transfer of one hydrogen atom from SiH4* to the surface, leaving SiH3*, on CoSi(100) (Co/Si-terminated, 3.4 preadsorbed CO/nm²), A = 1.17 nm² / rev-vdW-DF2 (remark: not checked against measurements; it may split as it lands) / Δ_rE for separately adsorbed species: -0.30 eV
reactant complex (RC) of the protolysis Nb(CH3)3Cl2(g) + N2H4(g) → Nb(NH2NH)(CH3)3Cl(g) + HCl(g), multiplicity: singlet / PBE0-D3(BJ)//ωB97X-D3(BJ) (remark: not checked against measurements) / ΔH(298 K) relative to separated reactants: -56.3 kJ/mol
IrO2 (iridium oxide) (P42/mnm, #136), vacancy-assisted vanadium migration, substituting for Ir, as a complex with a vacant Ir site / optB86b-vdW on r2SCAN geometries (remark: the same calculation in r2SCAN missed its lab check) / diffusion activation energy at constant vacancy concentration: 3.85 eV
solid Ru(C20H28) (C20H28 has SMILES CC(C)(C)C([c-]1cccc1)C([c-]1cccc1)C(C)(C)C), molecular crystal, space group P21212, 2 formula units per primitive cell, an ordered model of a disordered crystal / PBE0-D4//rev-vdW-DF2 (remark: the same calculation in rev-vdW-DF2 missed its lab check on differences between like compounds; melting and decomposition are ignored; this method overstates metal-organics' vapor pressures, on average over tenfold) / log10 vapour pressure (Pa) at 25 °C: -0.9 / log10 vapour pressure (Pa) at 125 °C: 3.3 / log10 vapour pressure (Pa) at 175 °C: 4.7 / log10 vapour pressure (Pa) at 225 °C: 5.8 / subl. temp. (VP = 1 mmHg): 364 K
gaseous La(iPrCp)2, name: bis(isopropylcyclopentadienyl)lanthanum / G0W0@ωB97X-D3(BJ)//ωB97X-D3(BJ) (remark: not checked against measurements) / BE of occupied level 1 (levels counted from the highest, degeneracies grouped): 4.4 eV / BE of occupied level 2 (levels counted from the highest, degeneracies grouped): 7.7 eV / BE of occupied level 3 (levels counted from the highest, degeneracies grouped): 8.0 eV / BE of occupied level 4 (levels counted from the highest, degeneracies grouped): 8.4 eV / BE of occupied level 5 (levels counted from the highest, degeneracies grouped): 11.5 eV / BE of occupied level 6 (levels counted from the highest, degeneracies grouped): 11.5 eV
SiI(OCH3)3 + HI → SiI2(OCH3)2 + CH3OH (gas-phase protonolysis) / ωB97X-D3(BJ) / 298 K reaction entropy at 1 bar: 14.8 J/(mol K) / reaction zero-point energy change ΔE_ZPE: 10.3 kJ/mol
P substituting for Si, plus added H, near the SiO2/Si(001) interface in structural model 3, 3.4 Å from interface 1 on the Si side / DFT (r2SCAN) (remark: one site in one model; not checked against measurements) / energy change on passivation, with atoms exchanged with H2 molecules and the Fermi level at the centre of the silicon band gap (negative if energy is released): 0.54 eV
Ta2N (ditantalum nitride) (P-3m1, #164), free-standing 1.47 nm thick (0001) film, 9-atomic-layer slab, both surfaces Ta-terminated, unrelaxed spacing of 1.26 Å to the subsurface N layer, T = 300 K, transport along [1-100] / RPBE on rescaled r2SCAN geometries (remark: not checked against measurements) / conductance per unit width in the ballistic limit: 9.14 G₀/nm / ballistic conductance per unit area: 0.478 ×10¹⁵ S/m² / area-normalized ballistic conductance relative to bulk: 0.701 / conductivity normalised by its bulk value at the same constant τ: 0.522
NiAl (nickel monoaluminide) (Pm-3m, #221), [210] tensile deformation with full transverse and shear relaxation / DFT (r2SCAN) / deformation energy ΔE at 1% strain in tension: 0.6 meV per atom / deformation energy ΔE at 2.5% strain in tension: 3.4 meV per atom / deformation energy ΔE at 5% strain in tension: 12.4 meV per atom / deformation energy ΔE at 7.5% strain in tension: 25.7 meV per atom / deformation energy ΔE at 10% strain in tension: 41.9 meV per atom / deformation energy ΔE at 12.5% strain in tension: 60.3 meV per atom
bare GaN(10-10), O atom (bonded to 2 O) of intact adsorbed O3, coverage 1.01 per nm² / HSE06 ΔSCF on r2SCAN+rVV10 geometries (remark: not checked against measurements; at best metastable, as a reacted form is lower; less sure, as electrons probably drifted into a level that the hole pulls down) / oxygen 1s core-level binding-energy shift relative to O bonded to 2 O in gaseous O3: -9.06 eV
beta-silicon nitride (P63/m, #176), aluminum at the silicon position paired with oxygen at the nitrogen position, nitrogen site having 3 silicon neighbours, mean distance 1.73 Å, excess of spin-up over spin-down worth 1 μB at charge -1 and 0 μB at charge -2 / DD-r2SCAN (remark: one charge is never the lowest (negative U); the pair isn't bound at some charges) / double acceptor level (−/2−) above E_v: 4.89 eV / double acceptor level (−/2−) below E_c: 2.06 eV
B substituting for the Si of a Si dangling bond with three N back-bonds near the interface of Si3N4 on the polar faces of Al0.25Ga0.75N, 5.1 Å into amorphous Si3N4 from interface 2 (N face, (000-1), of Al0.25Ga0.75N) / hybrid DFT (HSE06) (remark: one site in one model; not checked against measurements) / passivation reaction energy (negative if exothermic) exchanging atoms with α-rhombohedral B and Si (Fermi level at mid-gap of Al0.25Ga0.75N): -1.52 eV
Ru(0001) (clean), band of the C-C stretch of CH bonded to two C and two Ru (mixed with the bend of CH bonded to two C and Ru; the higher in wavenumber of 2 such; one mode per cell) at the reacting site after the step RuCp2 → C10H9Ru* + H* (RuCp2 dissociates at a C-H bond of a ring), simulation cell of 1.0 nm² / DFT (PBEsol) (remark: the product may have lower forms) / average bond length for the stretching mode: 1.508 angstrom
Al3Ru2 (I4/mmm, #139), osmium at the ruthenium position / RPBE on r2SCAN geometries (remark: not checked against measurements) / defect formation energy of dissolved Os, chemical potentials fixed by bulk Os and bulk Ru: 0.53 eV
the aqueous reaction Si(OH)3(OB(OH)2) + H2O2 → B(OH)3 + Si(OH)3(OOH), undissociated molecules at 1 mol/L in pure water, no explicit solvent / LC-ωPBE-D3(BJ)/SMD//B3LYP-D4 (remark: checked against only a few measurements) / ΔG_rxn at 25 °C: 15.5 kJ/mol
Na interstitial in a-HfAl2O5, charge state +1, ground-state site in each structural model, averaged over models / DFT (r2SCAN) (remark: this method missed its lab check; a learned potential made the glass) / nearest-neighbour distance from Na: 2.25 angstrom
bare bixbyite In2O3(111), ligand transfer O* + MoF6 → O-MoF5* + F*, which hands F to a top In atom (originally bonded to 5 O), 1.78 nm² cell / r2SCAN+rVV10 (remark: not checked against measurements; the ligand ends on another atom) / reaction energy relative to the separated reactants: -2.21 eV
first transition state in the aqueous cleavage of the Si-H bond of Si(SiH3)(OH)2-H (a cluster model of silicon) by water (helped by NH3), 3 further explicit waters, etchant at 1 mol/L, associative path; at this point: Si-O forms and H transfer / B3LYP-D4/C-PCM / Si–H distance to the leaving group: 1.484 angstrom / magnitude of the imaginary frequency ν‡: 600 1/cm / Si-O distance (forming bond): 2.041 angstrom / bond angle between the attacking and departing groups: 84 degrees
W(110) (clean), band of the antisymmetric W-O stretch of O bonded to Mo and two W (one mode per cell) at the reacting site after the step MoO2Cl2 → MoO2Cl* + Cl*, simulation cell of 1.1 nm² / DFT (PBEsol) (remark: the product may have lower forms) / average bond length for the stretching mode: 2.144 angstrom
Hf (hafnium) (P63/mmc, #194), vacancy-assisted niobium migration, substituting for Hf, as a complex with a vacant Hf site / DFT (r2SCAN) (remark: not checked against measurements) / activation energy for migration within the (001) plane: 0.83 eV / E_m (3D), upper bound: 0.88 eV / peak energy of the highest impurity–vacancy exchange step, measured from the most strongly bound impurity–vacancy pair: 0.83 eV / binding energy of the solute–vacancy pair (positive values mean binding): 0.13 eV
clean AlN(0001)-2×2 with Al adatoms, reaction NH2N(CH3)2(g) → NH2* + N(CH3)2* (dissociative adsorption; NH2 goes to the Al rest atom and N(CH3)2 to the Al adatom) at an adatom and the nearest rest atom (bare Al and bare Al), 1.00 nm² cell / transition-state theory on r2SCAN+rVV10 (remark: this method missed its lab check on barriers) / decadic logarithm of the unimolecular rate constant (s⁻¹) for reaction of the adsorbed complex at 1100 °C: 11.9 / decadic logarithm of the unimolecular rate constant (s⁻¹) for reaction of the adsorbed complex at 1350 °C: 12.1 / decadic logarithm of the unimolecular rate constant (s⁻¹) for reaction of the adsorbed complex at 1600 °C: 12.3
hydroxylated wurtzite ZnO(0001), with 5.6 bridging OH per nm², surface O atom (bonded to H and Zn, and to Hf of the adsorbate; donating an H bond to O; 0.5 Å above the adsorbate-free surface's top heavy atom; one of 2 alike) beside intact adsorbed HfCp(NMe2)3, coverage 0.92 per nm² / r2SCAN+rVV10 (remark: the slab has an unscreened polarization field; partly dissociated, with a bond stretched by over 18%; a bond of the surface opens) / O–H bond length: 0.98 angstrom / O–Zn bond length: 1.96 angstrom / O–Hf(ads) bond length: 2.17 angstrom / H···O distance as donor D in D–H···O: 1.87 angstrom
Rh (rhodium) (Fm-3m, #225), Al-N pair (Al on Rh's site and interstitial N), 108-atom host supercell / RPBE on rescaled r2SCAN geometries (remark: not checked against measurements; only an order of magnitude, with no vibrational entropy) / log10 of the equilibrium association constant K = [XY]/([X][Y]) in dilute solution at 100 °C (pair and free-solute concentrations per host atom): 2.7 / log10 of the equilibrium association constant K = [XY]/([X][Y]) in dilute solution at 400 °C (pair and free-solute concentrations per host atom): 2.1
Cu(111) (clean surface), C atom (bonded to 3 H and C; one of 2 alike) of intact adsorbed HNEt2, coverage 1.14 × 10¹⁴ cm⁻² / r2SCAN+rVV10 / shortest C–H bond: 1.09 angstrom / maximum bond distance r_max(C–H): 1.10 angstrom / internuclear distance of the carbon-carbon bond: 1.51 angstrom / vertical offset Δz from the highest non-H atom of the pre-adsorption surface: 3.2 angstrom